Calculated properties

## MnFeTe₂ (P3̄m1, trigonal), (101̄0) surface plane, 10.8 Å slab
DFT (PBE) results
maximum spin magnetic moment on a single atom: 3.619 μB

## V3Al (Pm-3n), Ga substituting for Al, 12.5% Ga
DFT (PBEsol) results
maximum spin magnetic moment on a single atom: 0.185 μB